When HfNbSi2C4 (P3m1) is calculated with DFT (PBEsol), the formation energy per atom is -0.01 eV atom⁻¹.
We ran rev-vdW-DF2 on TiGe (P4/mmm) and found that its N(E) within ~0.2 eV of E_F is 0.585 states/eV per atom and its mean Fermi velocity ⟨v_F⟩ is 4.196 10⁵ m/s.
We ran HSE06 hybrid DFT on ZnAuSb (P63mc) (+1.5% biaxial strain in the (0001) plane) and found that its N(E) within ~0.2 eV of E_F is 0.252 states/eV per atom.
We ran HSE06 hybrid DFT on CuPTe3 (P42/mnm) (-2.25% biaxial strain in the (001) plane, other dimensions held) and found that its N(E) within ~0.4 eV of E_F is 0.299 states/eV per atom.
When Co4PdFe (Pmm2) is calculated with HSE06 hybrid DFT, the calculated band-gap energy is 0.00 eV.
When C18H19F2FeN6O3S2 (Cc) is calculated with r2SCAN+rVV10 (remark: without LO-TO splitting), the top zone-centre optical mode is 3666 cm⁻¹.
When SnSi2 (Fm-3m) is calculated with DFT (PBEsol), the ρ_calc is 4.292 g/cc, the average nearest-neighbour interatomic distance is 2.801 Å, the unit cell dimension a is 6.468 Å and the shortest Sn–X distance (X any atom) is 2.801 Å.
When TiV3S2Se4Te2 (P3m1) is calculated with r2SCAN+D3(BJ), the N(E) within ~0.4 eV of E_F is 0.405 states/eV per atom, the spin polarisation near the Fermi level is 18.80 % and the largest local magnetic moment (spin contribution) is 1.204 μ_B.
When MgSr2PdO5 (Immm) is calculated with HSE06 hybrid DFT, the calculated smallest direct gap is 1.873 eV.
We ran HSE06 hybrid DFT on KHgNO3Cl2 (P63/mmc) and found that its calculated band-gap energy is 4.95 eV.
When Al4InP2Sb3 (Imm2) (ε_[001] = +1.5%, uniaxial) is calculated with vdW-DF2, the calculated band-gap energy is 0.21 eV.
We ran MACE-MPA-0 (machine-learned potential) on Co2Pt2Ni3 (R3m) and found that its single-crystal elastic constant C44 is 78.51 GPa, its Poisson's ratio (Hill) is 0.310, its longitudinal sound speed in the polycrystalline material is 5.091 km s⁻¹, its transverse wave speed c_T in a polycrystalline solid is 2.673 km s⁻¹ and its Debye temperature from elastic constants is 381.3 K.